Relaxed structures from a DFT study of these cases:
- N on Si's site with added H near the interface of Si4O5N2 on Si(001)
- N on Si's site near the interface of Si4O5N2 on Si(001)

They can include metastable forms and reference structures, such as a clean host or a free molecule. Learned potentials proposed many of the starting structures, and made any amorphous part.

A periodic cell (H6N23O54Si153, net moment 1 μB), relaxed in r2SCAN:
236
Lattice="11.5491 0 0 0 11.5491 0 -0.5436 -0.5228 28.8671" pbc="T T T"
O 10.921 7.298 0.142
O 0.398 11.328 0.294
O 3.309 11.305 0.321
Si 10.303 11.413 0.488
Si 2.204 3.551 0.622
Si 9.311 3.847 0.575
O 5.167 6.016 0.586
Si 4.58 7.523 0.646
Si 4.952 11.241 0.624
Si 5.212 3.285 0.81
Si 9.475 7.435 0.984
Si 2.277 7.575 1.007
Si 1.848 11.333 1.115
Si 9.562 1.78 1.804
O 5.549 8.058 1.842
Si 9.547 9.565 1.948
Si 5.476 5.227 2.034
Si 1.789 5.508 2.007
Si 5.484 1.453 2.121
Si 1.835 1.817 2.211
Si 9.369 5.514 2.231
Si 5.53 9.649 2.291
Si 1.816 9.405 2.379
Si 7.58 1.703 3.255
Si 11.352 1.838 3.405
Si 11.399 5.538 3.422
Si 7.384 5.591 3.421
Si 7.614 9.629 3.387
Si 3.643 5.536 3.496
Si 11.329 9.432 3.51
Si 3.691 1.705 3.617
Si 3.684 9.542 3.744
Si 7.489 3.628 4.73
Si 7.487 7.588 4.71
Si 7.572 -0.088 4.811
Si 11.343 7.472 4.812
Si 11.348 11.426 4.785
Si 3.691 3.661 4.91
Si 11.369 3.68 4.856
Si 3.688 7.483 4.874
Si 3.632 11.43 5.048
Si 9.392 7.495 6.142
Si 5.636 3.64 6.213
Si 1.736 3.654 6.234
Si 9.402 3.672 6.162
Si 1.723 7.502 6.187
Si 5.629 7.519 6.189
Si 5.65 11.397 6.22
Si 9.454 11.414 6.197
Si 1.656 11.409 6.253
Si 1.691 9.444 7.533
Si 5.601 9.446 7.549
Si 9.418 9.44 7.512
Si 5.623 1.735 7.596
Si 1.71 1.754 7.616
Si 9.425 1.767 7.574
Si 1.729 5.594 7.581
Si 5.636 5.586 7.561
Si 9.394 5.591 7.554
Si 3.676 1.718 8.917
Si 11.336 1.742 8.949
Si 3.682 5.592 8.922
Si 11.335 5.591 8.929
Si 7.512 9.432 8.921
Si 11.333 9.448 8.896
Si 3.632 9.457 8.867
Si 7.518 1.736 8.975
Si 7.509 5.574 8.979
Si 3.678 3.634 10.267
Si 11.332 3.648 10.291
Si 7.489 7.522 10.31
Si 3.642 7.559 10.254
Si 11.344 7.551 10.268
Si -0.191 11.35 10.301
Si 3.661 11.343 10.274
Si 7.528 11.338 10.316
Si 7.475 3.646 10.353
Si 5.575 -0.199 11.646
Si 1.741 3.571 11.599
Si 1.719 7.526 11.64
Si 9.436 7.545 11.636
Si 9.423 3.594 11.665
Si 5.525 3.674 11.727
Si 5.533 7.593 11.654
Si 1.756 11.335 11.658
Si 9.455 11.315 11.692
Si 1.62 5.505 12.866
Si 9.399 5.577 12.89
Si 5.529 1.681 13.045
Si 5.326 5.692 12.995
Si 1.725 1.691 13.052
Si 9.426 1.67 13.07
Si 1.803 9.44 13.058
Si 9.473 9.409 13.098
Si 5.655 9.496 13.098
Si 7.408 5.782 14.051
Si -0.263 5.37 14.265
Si -0.188 1.572 14.445
Si 7.457 1.701 14.393
Si -0.111 9.282 14.421
Si 3.626 1.714 14.461
Si 3.742 9.523 14.466
Si 7.578 9.596 14.53
Si 3.195 5.695 14.562
Si 7.302 3.853 15.283
Si 0.356 7.219 15.533
Si 7.64 7.529 15.616
Si 11.233 3.493 15.785
Si 3.601 3.711 15.75
N 2.102 6.825 15.773
Si 3.667 7.617 15.847
Si -0.174 11.168 15.845
Si 3.61 -0.182 15.936
Si 7.605 -0.022 16.066
Si 9.058 3.861 16.723
Si 5.596 4.453 16.802
Si 9.763 7.085 16.765
Si 1.712 3.204 17.014
Si 5.767 6.82 16.959
H 1.722 1.7 17.111
Si 5.554 -0.023 17.317
Si 1.639 10.724 17.261
N 9.316 5.443 17.353
Si 9.678 -0.063 17.477
O 8.306 2.792 17.783
O 1.507 9.077 17.825
O 5.386 10.147 18.244
O 6.035 3.982 18.349
N 5.647 1.382 18.422
N 9.867 7.616 18.448
O 10.251 1.116 18.512
O 1.964 3.745 18.545
O 6.262 6.971 18.518
O 9.484 10.221 18.474
Si 6.902 2.628 18.601
Si 9.655 5.972 18.916
Si 1.835 0.044 19.437
O 11.035 5.296 19.421
Si 1.751 8.676 19.437
Si 9.415 8.927 19.439
O 3.391 8.734 19.535
N 3.566 -0.033 19.621
Si 4.424 9.991 19.566
Si 4.552 1.378 19.799
N 1.043 1.578 19.947
Si 7.117 7.076 19.894
Si 10.859 1.372 20.016
Si 1.943 3.126 20.05
N 7.809 8.668 20.007
O 7.41 2.349 20.102
N 8.45 5.922 20.1
O 1.206 7.229 20.095
N 1.207 10.135 20.226
N 3.494 2.584 20.595
Si 0.436 5.803 20.63
O 7.561 -0.274 20.8
O 10.368 9.096 20.793
O 5.413 9.728 20.82
O 10.581 0.078 20.935
O 10.149 2.567 20.855
O 1.4 4.466 20.913
H 6.126 6.868 20.949
Si 7.024 9.767 21.055
Si 7.063 1.218 21.233
N 5.382 1.205 21.348
Si -0.139 10.279 21.257
Si 9.057 5.701 21.695
N 10.808 5.999 21.94
H 2.907 0.572 22.093
Si 3.897 1.653 22.087
Si 9.29 2.71 22.247
O 8.711 4.215 22.234
O 8.017 1.707 22.442
O 8.129 6.744 22.521
O 7.335 9.306 22.592
O 0.423 10.467 22.773
Si 7.254 7.849 23.301
O 5.666 7.457 23.355
O 10.225 2.425 23.528
H 1.396 4.905 23.648
O 3.979 2.072 23.661
Si 11.007 6.234 23.655
O 10.835 7.812 24.033
Si 1.004 10.945 24.23
H 7.101 4.412 24.285
N 0.884 5.509 24.278
O 3.247 8.106 24.335
O 2.528 -0.038 24.365
O 9.694 5.598 24.398
Si 4.73 7.525 24.675
O 0.101 0.619 24.768
Si 3.601 1.057 24.92
N 7.864 7.771 24.9
Si 10.478 1.705 24.952
N 7.147 4.967 25.129
N 0.905 9.516 25.159
O 4.631 6.028 25.337
Si 8.423 6.106 25.277
Si 10.927 8.788 25.331
O 4.924 0.272 25.426
O 9.809 9.948 25.419
Si 2.222 8.522 25.549
O 9.185 0.944 25.568
N 5.402 8.616 25.822
Si 1.369 5.572 25.941
O 10.904 2.858 25.983
Si 7.083 8.837 26.026
N 7.283 10.559 26.019
O 3.047 1.966 26.136
Si 5.766 5.147 26.131
O 1.84 7.095 26.219
Si 8.907 11.039 26.227
O 2.501 4.49 26.363
Si 5.943 -0.081 26.657
O 10.89 7.931 26.697
O 2.992 9.393 26.658
N 5.123 3.681 26.772
N 8.896 6.155 26.909
Si 3.423 3.309 26.998
N 0.03 5.281 26.989
Si 4.482 9.096 27.176
O 6.5 1.299 27.3
Si -0.39 3.654 27.353
O 6.316 6.033 27.388
Si 10.477 6.528 27.404
O 7.486 8.378 27.539
O 9.239 11.04 27.82
Si 6.102 2.762 27.912
Si 7.651 6.787 27.919
N 5.122 10.533 27.889
O 0.751 2.837 28.147
O 4.395 7.878 28.218
O 7.475 3.44 28.437
O 9.949 3.663 28.398
H 1.215 7.305 28.521
N 3.208 3.001 28.714

A periodic cell (H6N23O54Si153, net moment 1 μB), relaxed in r2SCAN:
236
Lattice="11.5491 0 0 0 11.5491 0 -0.5436 -0.5228 28.8671" pbc="T T T"
O 10.914 7.302 0.144
O 0.395 11.327 0.297
O 3.307 11.304 0.326
Si 10.3 11.412 0.489
Si 2.199 3.552 0.622
Si 9.303 3.848 0.58
O 5.165 6.017 0.59
Si 4.577 7.524 0.65
Si 4.95 11.242 0.627
Si 5.207 3.286 0.81
Si 9.47 7.437 0.988
Si 2.275 7.575 1.011
Si 1.846 11.333 1.117
Si 9.561 1.779 1.806
O 5.549 8.059 1.844
Si 5.474 5.226 2.037
Si 1.787 5.507 2.009
Si 9.546 9.566 1.952
Si 5.484 1.455 2.122
Si 1.835 1.817 2.211
Si 9.364 5.515 2.235
Si 5.531 9.65 2.293
Si 1.817 9.405 2.381
Si 7.581 1.702 3.258
Si 11.354 1.837 3.404
Si 11.398 5.536 3.422
Si 7.381 5.591 3.426
Si 7.613 9.63 3.392
Si 3.642 5.536 3.499
Si 11.332 9.43 3.51
Si 3.692 1.705 3.618
Si 3.686 9.543 3.748
Si 7.491 3.627 4.733
Si 7.489 7.588 4.714
Si 7.577 -0.087 4.817
Si 11.348 7.47 4.812
Si 11.357 11.424 4.78
Si 3.692 3.661 4.912
Si 11.372 3.678 4.856
Si 3.691 7.483 4.876
Si 3.638 11.432 5.052
Si 9.399 7.492 6.141
Si 5.638 3.64 6.216
Si 1.738 3.652 6.235
Si 9.407 3.668 6.162
Si 1.727 7.499 6.189
Si 5.632 7.52 6.194
Si 5.655 11.4 6.229
Si 9.469 11.41 6.193
Si 1.661 11.407 6.254
Si 1.701 9.441 7.533
Si 9.437 9.438 7.507
Si 5.628 1.742 7.607
Si 1.714 1.752 7.618
Si 9.441 1.76 7.571
Si 1.735 5.591 7.583
Si 5.641 5.586 7.564
Si 9.406 5.587 7.551
Si 5.609 9.446 7.555
Si 3.674 1.718 8.924
Si 3.688 5.591 8.925
Si 11.343 5.589 8.933
Si 7.534 9.432 8.911
Si 11.348 9.442 8.901
Si 3.639 9.456 8.871
Si 7.538 1.722 8.969
Si 11.345 1.741 8.957
Si 7.523 5.569 8.973
Si 3.678 3.636 10.276
Si 7.522 3.633 10.336
Si 11.353 3.65 10.303
Si -0.185 7.545 10.277
Si 7.522 7.524 10.294
Si 3.647 7.556 10.259
Si -0.192 11.346 10.303
Si 3.653 11.342 10.28
Si 7.524 11.328 10.318
Si 1.749 3.592 11.633
Si 9.457 7.55 11.642
Si 5.566 7.6 11.617
Si 5.565 11.313 11.65
Si 5.572 3.606 11.675
Si 9.456 3.606 11.685
Si 1.734 7.521 11.661
Si 1.747 11.335 11.664
Si 9.448 11.323 11.689
Si 1.735 5.526 12.945
Si 5.53 5.64 12.871
Si 9.508 5.596 12.922
Si 5.539 1.643 13.042
Si 1.735 1.691 13.063
Si 9.437 1.674 13.075
Si 1.782 9.442 13.067
Si 9.436 9.424 13.095
Si 5.605 9.462 13.117
Si 7.509 5.769 14.066
Si -0.159 5.403 14.334
Si 3.647 5.54 14.29
Si 7.464 1.687 14.39
Si -0.159 9.342 14.41
Si -0.183 1.605 14.456
Si 3.641 1.636 14.468
Si 3.689 9.399 14.504
Si 7.537 9.594 14.527
Si 7.309 3.836 15.277
Si 0.216 7.345 15.635
Si 7.524 7.533 15.625
Si 3.658 3.657 15.708
Si 11.246 3.518 15.817
Si 3.415 7.391 15.788
Si 3.593 -0.264 15.943
Si -0.194 11.21 15.854
Si 7.583 -0.029 16.07
N 1.795 7.057 16.2
Si 9.049 3.855 16.733
Si 5.605 4.427 16.801
Si 9.611 7.096 16.777
Si 1.746 3.241 16.994
Si 5.642 6.795 16.965
H 1.784 1.736 17.084
Si 5.532 -0.037 17.324
Si 1.601 10.754 17.288
N 9.259 5.442 17.364
Si 9.653 -0.049 17.484
O 8.303 2.771 17.78
O 1.399 9.147 17.887
O 5.376 10.144 18.27
N 5.633 1.377 18.421
O 6.047 3.973 18.351
N 9.801 7.624 18.449
O 10.238 1.123 18.52
O 2.004 3.762 18.531
O 6.22 6.963 18.505
O 9.445 10.232 18.475
Si 6.898 2.611 18.601
Si 9.624 5.978 18.923
O 11.015 5.319 19.414
Si 9.37 8.941 19.445
Si 1.815 0.072 19.46
Si 1.707 8.711 19.466
O 3.35 8.754 19.529
N 3.548 -0.019 19.627
Si 4.394 9.998 19.577
Si 4.54 1.387 19.8
Si 7.077 7.07 19.883
Si 10.844 1.399 20.022
N 1.026 1.614 19.952
Si 1.941 3.152 20.04
N 7.766 8.666 20.012
O 7.409 2.33 20.099
N 8.419 5.921 20.105
O 1.165 7.262 20.12
N 1.195 10.174 20.275
N 3.486 2.599 20.596
Si 0.413 5.823 20.629
O 7.534 -0.284 20.812
O 10.335 9.124 20.789
O 5.372 9.727 20.84
O 10.558 0.111 20.947
O 10.13 2.595 20.858
O 1.389 4.492 20.894
H 6.09 6.858 20.941
Si 6.985 9.761 21.067
Si 7.05 1.213 21.239
Si -0.173 10.306 21.273
N 5.368 1.214 21.351
Si 9.03 5.701 21.7
N 10.783 5.999 21.941
H 2.888 0.59 22.093
Si 3.883 1.666 22.087
O 8.684 4.218 22.248
Si 9.272 2.716 22.254
O 8.005 1.705 22.446
O 8.108 6.745 22.528
O 7.307 9.305 22.601
O 0.364 10.482 22.8
Si 7.235 7.848 23.308
O 5.649 7.45 23.361
O 10.211 2.425 23.532
H 1.39 4.919 23.645
O 3.967 2.076 23.664
Si 10.991 6.235 23.655
O 10.823 7.814 24.034
Si 0.981 10.954 24.243
H 7.087 4.418 24.286
N 0.87 5.512 24.279
O 3.233 8.109 24.34
O 2.51 -0.033 24.363
O 9.681 5.6 24.404
Si 4.715 7.525 24.682
O 0.092 0.631 24.797
Si 3.587 1.058 24.92
N 7.85 7.771 24.906
Si 10.46 1.711 24.96
N 7.134 4.97 25.132
N 0.892 9.52 25.165
O 4.616 6.03 25.347
Si 8.411 6.108 25.282
Si 10.914 8.79 25.331
O 4.909 0.27 25.426
O 9.797 9.951 25.419
O 9.168 0.947 25.572
Si 2.208 8.526 25.554
N 5.389 8.618 25.826
Si 1.358 5.574 25.941
O 10.877 2.869 25.991
Si 7.071 8.838 26.031
N 7.272 10.559 26.022
O 3.036 1.966 26.138
Si 5.755 5.15 26.136
O 1.827 7.097 26.222
Si 8.895 11.04 26.229
O 2.49 4.491 26.365
Si 5.931 -0.08 26.656
O 10.876 7.934 26.698
O 2.981 9.395 26.664
N 5.114 3.682 26.774
N 8.885 6.157 26.913
Si 3.414 3.311 26.998
N 0.021 5.286 26.992
Si 4.47 9.099 27.18
O 6.488 1.3 27.297
Si -0.4 3.66 27.359
O 6.306 6.033 27.394
Si 10.466 6.531 27.405
O 7.473 8.38 27.544
O 9.233 11.039 27.822
Si 6.095 2.763 27.912
Si 7.641 6.789 27.924
N 5.114 10.535 27.891
O 0.743 2.84 28.147
O 4.387 7.881 28.223
O 7.472 3.435 28.437
O 9.947 3.673 28.412
H 1.212 7.304 28.525
N 3.202 3.002 28.715

A periodic cell (H6N23O54Si153, charge +1), relaxed in r2SCAN:
236
Lattice="11.5491 0 0 0 11.5491 0 -0.5436 -0.5228 28.8671" pbc="T T T"
O 10.932 7.279 0.137
O 0.397 11.342 0.306
O 3.301 11.314 0.323
Si 9.32 3.832 0.542
Si 10.303 11.412 0.502
O 5.156 6.018 0.591
Si 4.571 7.527 0.649
Si 4.944 11.242 0.624
Si 2.207 3.557 0.66
Si 5.201 3.278 0.821
Si 9.488 7.431 0.981
Si 2.268 7.581 1.013
Si 1.846 11.344 1.125
Si 9.556 1.783 1.808
O 5.53 8.061 1.854
Si 9.545 9.563 1.95
Si 5.47 5.228 2.036
Si 1.788 5.52 2.029
Si 5.471 1.451 2.136
Si 1.83 1.821 2.239
Si 9.388 5.502 2.212
Si 5.516 9.654 2.292
Si 1.803 9.414 2.384
Si 7.569 1.711 3.261
Si 11.336 1.849 3.42
Si 11.392 5.545 3.438
Si 7.392 5.59 3.404
Si 7.603 9.634 3.38
Si 3.642 5.547 3.51
Si 11.317 9.447 3.521
Si 3.683 1.712 3.64
Si 3.669 9.555 3.749
Si 7.47 3.64 4.734
Si 7.472 7.593 4.698
Si 7.549 -0.086 4.809
Si 11.322 7.487 4.82
Si 11.319 11.44 4.804
Si 3.671 3.674 4.927
Si 11.343 3.69 4.877
Si 3.668 7.499 4.88
Si 3.607 11.436 5.064
Si 9.365 7.517 6.143
Si 5.618 3.659 6.225
Si 9.369 3.687 6.184
Si 1.699 7.521 6.193
Si 5.611 7.536 6.183
Si 5.628 11.405 6.226
Si 9.414 11.427 6.212
Si 1.712 3.669 6.25
Si 1.629 11.426 6.269
Si 1.656 9.46 7.546
Si 9.376 9.455 7.528
Si 5.591 1.746 7.6
Si 1.673 1.77 7.636
Si 9.362 1.777 7.598
Si 1.695 5.617 7.588
Si 5.604 5.614 7.562
Si 9.355 5.623 7.561
Si 5.57 9.457 7.555
Si 3.649 1.734 8.926
Si 3.649 5.624 8.923
Si 11.295 5.621 8.932
Si 3.599 9.474 8.874
Si 7.466 9.457 8.941
Si 11.293 9.465 8.908
Si 11.281 1.745 8.952
Si 7.45 1.762 9.022
Si 7.467 5.63 8.986
Si 3.636 3.663 10.258
Si 11.25 3.664 10.267
Si 3.598 7.582 10.271
Si 11.3 7.575 10.286
Si 3.629 11.358 10.286
Si 11.313 11.361 10.321
Si 7.391 3.719 10.36
Si 7.428 7.565 10.351
Si 7.462 11.345 10.359
Si 1.672 3.551 11.532
Si 5.505 -0.194 11.709
Si 9.404 -0.21 11.711
Si 9.341 3.647 11.65
Si 1.677 7.537 11.66
Si 9.391 7.591 11.656
Si 5.462 7.664 11.709
Si 1.726 11.331 11.665
Si 5.448 3.786 11.759
Si 1.511 5.458 12.799
Si 9.278 5.621 12.892
Si 1.686 1.71 13.019
Si 9.347 1.728 13.043
Si 5.533 1.764 12.997
Si 5.189 5.812 13.104
Si 9.428 9.443 13.138
Si 1.797 9.45 13.096
Si 5.541 9.516 13.234
Si 7.309 5.844 14.11
Si 11.196 5.361 14.205
Si -0.256 1.611 14.371
Si 7.413 1.739 14.415
Si 3.639 1.83 14.356
Si -0.115 9.304 14.428
Si 3.029 5.666 14.514
Si 7.534 9.609 14.572
Si 3.615 9.506 14.684
Si 7.23 3.893 15.305
Si 0.318 7.185 15.451
N 2.14 6.786 15.638
Si 3.579 3.743 15.739
Si 7.549 7.563 15.697
Si 3.75 0.011 15.82
Si 11.132 3.496 15.752
Si -0.202 11.246 15.794
Si 7.614 -0.011 16.084
Si 3.185 7.879 16.523
Si 8.989 3.866 16.738
Si 5.544 4.505 16.842
Si 9.738 7.059 16.757
Si 1.744 0.114 16.994
H 1.574 1.724 16.977
Si 1.641 3.37 16.963
Si 5.616 6.898 17.073
Si 5.586 -0.018 17.344
N 9.312 5.427 17.366
Si 9.695 -0.06 17.485
O 8.268 2.79 17.801
O 2.134 8.327 17.776
O 5.346 10.122 18.221
O 5.984 3.978 18.366
N 9.928 7.589 18.42
O 9.558 10.19 18.443
O 10.257 1.105 18.532
N 5.653 1.364 18.46
O 1.939 3.628 18.535
Si 6.873 2.64 18.637
O 6.246 6.966 18.59
Si 9.693 5.96 18.923
Si 1.884 -0.03 19.347
O 11.071 5.271 19.421
Si 1.975 8.438 19.432
Si 9.483 8.894 19.411
N 3.584 -0.094 19.641
Si 4.499 9.969 19.633
Si 4.562 1.332 19.832
O 3.548 8.668 19.802
N 1.068 1.474 19.948
Si 7.157 7.098 19.928
N 1.211 9.974 19.888
Si 10.885 1.285 20.043
N 7.876 8.685 19.989
O 7.388 2.386 20.138
Si 1.942 3.023 20.064
N 8.486 5.938 20.102
O 1.336 7.087 20.18
N 3.504 2.533 20.6
Si 0.463 5.713 20.668
O 7.656 -0.235 20.803
O 10.457 8.98 20.754
O 5.54 9.8 20.842
O 10.677 -0.063 20.894
O 10.168 2.455 20.9
O 1.384 4.342 20.919
H 6.192 6.922 21.008
Si 7.146 9.796 21.068
Si -0.002 10.142 21.125
Si 7.081 1.226 21.256
N 5.397 1.164 21.37
Si 9.08 5.689 21.701
N 10.832 5.947 21.95
H 2.929 0.536 22.108
Si 3.913 1.619 22.114
O 8.72 4.195 22.191
Si 9.295 2.695 22.273
O 8.011 1.712 22.482
O 8.166 6.736 22.529
O 7.444 9.307 22.593
O 0.705 10.328 22.584
O 5.705 7.492 23.348
Si 7.3 7.854 23.309
O 10.218 2.473 23.563
O 3.984 2.058 23.676
H 1.342 4.801 23.678
Si 11.016 6.202 23.666
O 10.829 7.782 24.021
Si 1.071 10.867 24.11
H 7.108 4.384 24.299
N 0.899 5.487 24.275
O 3.272 8.092 24.319
O 2.561 -0.067 24.365
O 9.696 5.566 24.399
O 0.072 0.519 24.51
Si 4.759 7.525 24.668
Si 3.616 1.036 24.938
Si 10.543 1.65 24.914
N 7.884 7.759 24.913
N 7.154 4.948 25.137
N 0.919 9.479 25.093
O 4.654 6.023 25.319
Si 8.43 6.086 25.284
Si 10.941 8.76 25.321
O 4.95 0.267 25.431
O 9.826 9.918 25.436
Si 2.236 8.494 25.526
O 9.261 0.919 25.584
N 5.416 8.613 25.826
Si 1.376 5.546 25.94
O -0.454 2.739 25.96
Si 7.097 8.831 26.035
N 7.304 10.555 26.026
Si 5.77 5.137 26.135
O 3.053 1.938 26.153
O 1.851 7.07 26.203
Si 8.933 11.021 26.239
O 2.504 4.463 26.362
O 2.991 9.375 26.641
Si 5.962 -0.086 26.668
O 10.921 7.893 26.681
N 5.12 3.673 26.78
N 8.901 6.142 26.913
Si 3.423 3.291 27.01
N 0.027 5.237 26.976
Si 4.481 9.092 27.173
O 6.516 1.296 27.314
Si -0.367 3.595 27.325
O 6.319 6.029 27.388
Si 10.487 6.498 27.399
O 7.496 8.37 27.547
O 9.243 11.027 27.834
Si 6.092 2.754 27.925
Si 7.657 6.777 27.922
N 5.119 10.531 27.889
O 0.73 2.827 28.213
O 4.392 7.88 28.222
O 9.887 3.562 28.263
O 7.435 3.461 28.482
H 1.207 7.3 28.523
N 3.198 3 28.727

A periodic cell (H6N23O54Si153, charge +1), relaxed in r2SCAN:
236
Lattice="11.5491 0 0 0 11.5491 0 -0.5436 -0.5228 28.8671" pbc="T T T"
O 10.912 7.295 0.132
O 3.317 11.33 0.334
O 0.411 11.357 0.311
Si 10.315 11.419 0.503
Si 9.303 3.847 0.562
O 5.17 6.033 0.602
Si 4.96 11.258 0.628
Si 2.201 3.572 0.663
Si 4.591 7.543 0.658
Si 5.194 3.292 0.823
Si 9.476 7.45 0.983
Si 2.292 7.595 1.026
Si 1.861 11.359 1.131
Si 9.578 1.794 1.813
O 5.569 8.08 1.848
Si 5.488 5.238 2.042
Si 1.814 5.534 2.039
Si 9.571 9.577 1.962
Si 5.5 1.467 2.137
Si 1.859 1.835 2.245
Si 9.396 5.522 2.222
Si 5.554 9.672 2.292
Si 1.844 9.431 2.393
Si 7.601 1.726 3.27
Si 11.371 1.862 3.418
Si 7.411 5.604 3.421
Si 11.419 5.561 3.431
Si 7.637 9.655 3.398
Si 3.674 5.563 3.522
Si 11.36 9.454 3.518
Si 3.721 1.728 3.646
Si 3.717 9.576 3.757
Si 7.52 3.653 4.748
Si 7.521 7.61 4.71
Si 7.605 -0.062 4.832
Si 11.38 7.498 4.816
Si 11.388 11.448 4.788
Si 3.729 3.688 4.938
Si 11.4 3.705 4.868
Si 3.727 7.518 4.887
Si 3.675 -0.092 5.079
Si 9.434 7.531 6.138
Si 9.506 -0.11 6.2
Si 5.677 3.675 6.248
Si 9.44 3.702 6.176
Si 1.76 7.533 6.193
Si 5.67 7.559 6.2
Si 1.691 -0.114 6.268
Si 5.694 -0.114 6.262
Si 1.769 3.685 6.251
Si 9.45 5.635 7.549
Si 1.736 9.471 7.546
Si 9.48 9.47 7.515
Si 1.749 1.783 7.632
Si 9.488 1.788 7.578
Si 1.772 5.633 7.591
Si 5.683 5.636 7.58
Si 5.655 9.476 7.58
Si 5.672 1.779 7.652
Si -0.168 5.645 8.939
Si 3.723 5.644 8.934
Si -0.161 9.477 8.917
Si 3.674 9.488 8.885
Si 7.591 9.47 8.929
Si 7.611 1.75 8.997
Si -0.163 1.778 8.977
Si 3.697 1.758 8.955
Si 7.579 5.643 8.974
Si -0.147 -0.169 10.323
Si 3.689 -0.18 10.3
Si -0.154 3.711 10.303
Si 3.704 3.699 10.288
Si 7.598 3.703 10.306
Si -0.138 7.59 10.305
Si 3.685 7.6 10.288
Si 7.597 7.581 10.333
Si 7.596 11.348 10.353
Si 5.651 3.653 11.606
Si 5.623 7.649 11.623
Si 5.615 11.334 11.649
Si 1.782 -0.182 11.694
Si 1.764 3.692 11.658
Si 9.512 3.688 11.692
Si 1.769 7.58 11.702
Si 9.535 7.613 11.71
Si 9.526 11.333 11.746
Si 5.62 5.652 12.808
Si 5.621 1.71 12.967
Si 9.447 1.749 13.036
Si 1.77 1.768 13.029
Si 1.772 5.624 13.037
Si 9.596 5.665 13
Si 1.824 9.484 13.134
Si 5.662 9.498 13.136
Si 9.564 9.451 13.228
Si 7.552 5.775 14.059
Si 3.777 5.596 14.234
Si -0.178 1.74 14.37
Si 7.498 1.698 14.374
Si 3.726 1.757 14.351
Si -0.096 5.496 14.493
Si 3.742 9.422 14.529
Si -0.018 9.426 14.638
Si 7.595 9.605 14.551
Si 7.324 3.835 15.258
Si 7.567 7.527 15.615
Si 3.736 3.715 15.666
Si -0.199 -0.113 15.823
Si 3.742 -0.104 15.784
Si 3.542 7.364 15.764
Si 11.232 3.557 15.853
Si 7.62 -0.017 16.067
N 1.945 6.919 16.17
Si 0.569 7.824 16.419
Si 9.621 7.001 16.75
Si 9.02 3.805 16.755
Si 5.654 4.441 16.809
Si 1.782 3.47 16.939
Si 1.754 0.169 17.012
H 1.825 1.784 16.961
Si 5.695 6.797 16.951
Si 5.561 -0.01 17.293
N 9.232 5.382 17.378
Si 9.657 -0.028 17.498
O 8.277 2.72 17.79
O 0.811 8.551 17.905
O 5.301 10.127 18.138
N 5.617 1.351 18.437
O 6.051 3.956 18.356
N 9.722 7.571 18.418
O 9.464 10.195 18.414
O 2.032 3.685 18.522
O 6.193 6.946 18.512
O 10.203 1.111 18.575
Si 6.877 2.583 18.627
Si 9.587 5.94 18.934
O 3.176 8.757 19.212
Si 1.797 0.046 19.384
O 10.997 5.304 19.408
Si 1.539 8.562 19.372
Si 9.343 8.914 19.401
Si 4.303 9.928 19.427
N 3.512 -0.074 19.589
Si 4.513 1.323 19.811
Si 7.061 7.042 19.882
N 0.998 1.564 19.955
N 7.744 8.642 19.973
N 1.091 10.134 20.035
Si 10.816 1.368 20.075
O 7.375 2.302 20.126
Si 1.919 3.087 20.051
N 8.387 5.881 20.113
O 1.16 7.181 20.244
N 3.463 2.542 20.592
Si 0.366 5.753 20.672
O 10.327 9.074 20.736
O 5.285 9.6 20.679
O 7.447 -0.335 20.76
O 10.107 2.565 20.904
O 1.338 4.408 20.887
H 6.073 6.843 20.941
O 10.536 0.068 20.987
Si 6.892 9.707 21
Si 7.011 1.158 21.244
Si -0.17 10.255 21.196
N 5.329 1.146 21.36
Si 8.974 5.657 21.72
N 10.729 5.925 21.958
H 2.851 0.547 22.09
Si 3.85 1.62 22.097
O 8.588 4.175 22.246
Si 9.213 2.688 22.282
O 7.983 1.626 22.447
O 8.068 6.733 22.516
O 7.181 9.267 22.544
O 0.511 10.377 22.669
Si 7.175 7.826 23.296
O 5.601 7.397 23.368
O 10.14 2.464 23.573
O 3.93 2.056 23.661
H 1.274 4.796 23.681
Si 10.952 6.204 23.666
O 10.79 7.787 24.023
Si 0.997 10.9 24.161
H 7.04 4.418 24.303
N 0.842 5.493 24.274
O 3.209 8.102 24.339
O 2.506 -0.06 24.367
O 9.63 5.578 24.398
O 0.043 0.571 24.604
Si 4.683 7.513 24.696
Si 3.569 1.042 24.931
Si 10.479 1.681 24.945
N 7.816 7.776 24.886
N 7.093 4.977 25.143
N 0.87 9.498 25.125
Si 8.372 6.111 25.283
Si 10.893 8.771 25.318
O 4.908 0.276 25.423
O 4.576 6.034 25.389
O 9.779 9.932 25.418
O 9.206 0.938 25.616
Si 2.183 8.512 25.551
N 5.365 8.63 25.816
Si 1.336 5.556 25.937
O 11.022 2.787 25.976
Si 7.048 8.847 26.02
N 7.267 10.568 26.021
O 3.021 1.95 26.15
Si 5.725 5.154 26.161
O 1.801 7.08 26.211
Si 8.897 11.026 26.246
O 2.46 4.467 26.364
Si 5.929 -0.069 26.656
O 10.873 7.915 26.683
O 2.948 9.382 26.667
N 5.092 3.681 26.788
N 8.861 6.168 26.907
Si 3.394 3.3 27.009
N -0.005 5.26 26.981
Si 4.449 9.111 27.175
O 6.488 1.311 27.301
Si -0.395 3.625 27.344
O 6.291 6.038 27.411
Si 10.451 6.516 27.394
O 7.455 8.388 27.532
O 9.235 11.007 27.838
Si 6.074 2.764 27.926
Si 7.626 6.802 27.927
N 5.099 10.548 27.882
O 0.711 2.853 28.222
O 4.387 7.9 28.227
O 9.873 3.606 28.297
O 7.423 3.455 28.491
H 1.214 7.311 28.542
N 3.188 3.008 28.729
